First-principles data

Crystal & Theory & r(Ti–I) for the bond formed in the first product [Å] & Mayer bond order (MBO) of the newly formed Ti–I bond in the first product & net atomic charge of Ti in the first product by Hirshfeld partitioning [e] & Length of the newly formed Si–N bond in the second product [Å] & Second-product Mayer bond order for the newly created Si–N bond & q$_{Hirshfeld}$(Si) in product 2 [e] \\
\hline
gas-phase ligand swap Ti(N(CH$_3$)$_2$)4 + SiH$_2$I$_2$ → Ti(N(CH$_3$)$_2$)3I + SiH$_2$IN(CH$_3$)$_2$ & ωB97X-D3(BJ) & 2.63 & 0.97 & 0.41 & 1.70 & 1.20 & 0.32 \\